Simulation summary

SbS2F6 (P21/c) by r2SCAN+rVV10 => total magnetic moment per atom 0.00 μB/atom
NbFeSi (Pnma) by r²SCAN => total magnetic moment per atom 0.00 μB/atom